Computed values

Compound	Symmetry	System	Method	Remark	Result
monoclinic zirconium titanium carbide ZrTiC(110) surface	C2/m	12.2 Å slab	DFT-PBEsol	-	theoretical bandgap 0.00 eV
monoclinic Br₂Cl₄Cs₂Hf	C2/m	-	DFT-HSE06	-	cell volume per atom 35.1 Å^3/atom
Sc6MnZnN2	R32	-	MACE-MPA-0 (machine-learned potential)	-	Debye temperature from elastic constants 425.1 K
BaPdGe3	I4mm	(100) surface, 9.1 Å film	optB88-vdW	doubtful: it includes the strain energy of another functional's geometry	E_surf 0.78 J m-2